Computed values

1. tetragonal OsLaGe3 (I4mm): optB86b-vdW density of electronic states g(E) within roughly 0.4 eV on either side of the Fermi level 0.382 states/eV per atom
2. tetragonal Bi5InCa2 (I4/mmm): hybrid DFT (HSE06) density of electronic states g(E) within roughly 0.4 eV on either side of the Fermi level 0.431 states/eV per atom
3. orthorhombic Co2IrW (Ama2), substitutional ruthenium impurity at the cobalt site (next to 6 Co, 2 Ir and 4 W), 1 out of 16: DFT (r2SCAN) density of electronic states g(E) within roughly 0.4 eV on either side of the Fermi level 0.555 states/eV per atom, DOS spin polarization near EF -0.61 %, total spin magnetic moment of the cell 13.05 μB, largest single-site spin moment (m_max) 1.265 μB
4. monoclinic Pd4Pt6Si5 (C2), substitutional nickel impurity at the platinum site (site 5 of 6), 1 out of 12: DFT (r2SCAN) density of electronic states g(E) within roughly 0.4 eV on either side of the Fermi level 0.347 states/eV per atom
5. tetragonal Sc4Y2Ge3O2 (I4/mmm), substitutional silicon impurity at the germanium site (9-fold site), doped with 16.7% silicon: r²SCAN+D3(BJ)-ATM density of electronic states g(E) within roughly 0.4 eV on either side of the Fermi level 0.499 states/eV per atom
6. monoclinic W2TaS4Se2 (Cm): r²SCAN-L density of electronic states g(E) within roughly 0.4 eV on either side of the Fermi level 0.300 states/eV per atom
7. monoclinic Sn3VS3Se5 (Pm): r²SCAN+D3(BJ) density of electronic states g(E) within roughly 0.4 eV on either side of the Fermi level 0.251 states/eV per atom, DOS spin polarization near EF 61.15 %, largest single-site spin moment (m_max) 1.342 μB
8. D019 InTi3, substitutional aluminum impurity at the titanium site, 1 out of 18: OFR2 density of electronic states g(E) within roughly 0.4 eV on either side of the Fermi level 1.190 states/eV per atom
9. Fe6BGe2 (P-62m): MGGAC density of electronic states g(E) within roughly 0.4 eV on either side of the Fermi level 0.435 states/eV per atom, DOS spin polarization near EF -63.92 %, largest single-site spin moment (m_max) 2.535 μB
10. trigonal TaHfTiSe6 (P3m1), neutral hydrogen interstitial, 36-atom supercell: DFT (r2SCAN) density of electronic states g(E) within roughly 0.4 eV on either side of the Fermi level 0.383 states/eV per atom
11. tetragonal SnPd7P2Te2 (I4/mmm), substitutional antimony impurity at the tellurium site, 1 out of 4: DFT-PBEsol (remark: doubtful: the average over energy may be far from the value at the Fermi level itself, and can even change the other way) density of electronic states g(E) within roughly 0.4 eV on either side of the Fermi level 0.379 states/eV per atom
12. cubic Pd2Si (palladium silicide) (Fm-3m), substitutional gallium impurity at the silicon site, 1 out of 8: DFT (r2SCAN) density of electronic states g(E) within roughly 0.4 eV on either side of the Fermi level 0.432 states/eV per atom
13. ScRhCuAl (F-43m): DFT (r2SCAN) density of electronic states g(E) within roughly 0.4 eV on either side of the Fermi level 0.517 states/eV per atom
14. orthorhombic Al2Pd8Hf (Immm), neutral palladium vacancy (next to 2 Al, 2 Hf and 8 Pd), 33-atom supercell: r²SCAN+SOC density of electronic states g(E) within roughly 0.4 eV on either side of the Fermi level 0.313 states/eV per atom
15. monoclinic RuSrP2O8 (C2/m), substitutional arsenic impurity at the phosphorus site, 1 out of 6: DFT-PBEsol density of electronic states g(E) within roughly 0.4 eV on either side of the Fermi level 0.235 states/eV per atom, DOS spin polarization near EF -70.83 %, total spin magnetic moment of the cell 6 μB, largest single-site spin moment (m_max) 1.160 μB
16. trigonal Zn2PdF6 (P-31m), neutral xenon interstitial, 27-atom supercell: hybrid DFT (HSE06) (remark: doubtful: a missing or small moment may come from starting with too little spin, or none) density of electronic states g(E) within roughly 0.4 eV on either side of the Fermi level 0.000 states/eV per atom
17. tetragonal CdPd5P (P4/mmm): rev-vdW-DF2 density of electronic states g(E) within roughly 0.4 eV on either side of the Fermi level 0.429 states/eV per atom
18. hexagonal In2Pt3Mg3 (P63/mcm): DFT-PBEsol density of electronic states g(E) within roughly 0.4 eV on either side of the Fermi level 0.362 states/eV per atom
19. trigonal Al6IrSi2 (P31m), neutral iridium-on-aluminum antisite (4-fold site), 27-atom supercell: hybrid DFT (HSE06) density of electronic states g(E) within roughly 0.4 eV on either side of the Fermi level 0.253 states/eV per atom
20. tetragonal NiMoSrP2 (I-4m2), neutral carbon interstitial, 25-atom supercell: DFT-PBEsol density of electronic states g(E) within roughly 0.4 eV on either side of the Fermi level 0.469 states/eV per atom
21. Ru3NiAl4 (I4/mmm), neutral Al vacancy, 32-atom cell: DFT-PBEsol density of electronic states g(E) within roughly 0.4 eV on either side of the Fermi level 0.629 states/eV per atom
22. rhombohedral Zr5Hf2C7 (R-3m), neutral zirconium vacancy (site 3 of 3), 42-atom supercell: OFR2 density of electronic states g(E) within roughly 0.4 eV on either side of the Fermi level 0.277 states/eV per atom
23. rhombohedral Sb3Se2 (R-3m), substitutional iodine impurity at the selenium site, 1 out of 14: r²SCAN+D3(BJ) density of electronic states g(E) within roughly 0.4 eV on either side of the Fermi level 0.452 states/eV per atom
24. orthorhombic Nb3Ta2Ge (Cmmm): DFT (LDA) density of electronic states g(E) within roughly 0.4 eV on either side of the Fermi level 0.896 states/eV per atom